Crystal; Space group; Case; Theory; Result
MgCdZn2S4; Amm2; -; r²SCAN; hole eff. mass (directional harmonic avg.) 0.481 m₀
TaTi₃Se₆Te₂; P2/m; -; rev-vdW-DF2; density of states N(E) averaged over approximately EF ± 0.4 eV 0.498 states/eV per atom
Al₂Cu₂PdPtTi₂; P4̄m2; -; r²SCAN; "300 K lattice-scattering resistivity in the basal plane 75.49 uOhm cm; phonon-limited electrical resistivity ρc at room temperature 86.11 uOhm cm; electron-phonon coupling parameter 0.426; electron mean free path at room temperature 3.159 nm"
ordered NbAs₀.₂₅P₀.₇₅; C2; +0.75% biaxial strain in the (001) plane; r²SCAN; average volume per atom 16.6 Å3/atom
CaTiIr2Ge; I-4m2; -; PET-OMat-S (machine-learned potential); "shear modulus (VRH average) 31.99 GPa; isotropic Young's modulus in the Voigt–Reuss–Hill (VRH) scheme 88.46 GPa; elastic stiffness c11 140.9 GPa; elastic stiffness c12 108.6 GPa; elastic stiffness c13 110.9 GPa; elastic stiffness c33 212.0 GPa"
V₂Ti₄C₃; P31m; -; HSE06; density of states N(E) averaged over approximately EF ± 0.2 eV 0.794 states/eV per atom
L12 Pd₃Ti; -; -1% biaxial strain in the (001) plane; r2SCAN-L; "density of states N(E) averaged over approximately EF ± 0.2 eV 0.619 states/eV per atom; average Fermi velocity 2.034 10⁵ m/s; E_strained − E_unstrained 2.597 meV per atom; mean in-plane normal stress in the tension-positive convention -2.678 GPa"
Mn2AsPSe8; P-1; -; HSE06; "density of states N(E) averaged over approximately EF ± 0.4 eV 0.245 states/eV per atom; spin polarisation in the vicinity of the Fermi level 10.49 %; largest single-site spin moment (m_max) 3.512 Bohr magnetons"